First-principles data

formula  space group  case  method  result
CaZnP  C2/m  -  vdW-DF3-opt1  calculated band gap 0.74 eV
TaNbPt2Se6Te2  P3m1  1 + 1 superlattice  r²SCAN+D3(BJ)  volume 23.3 Å³/atom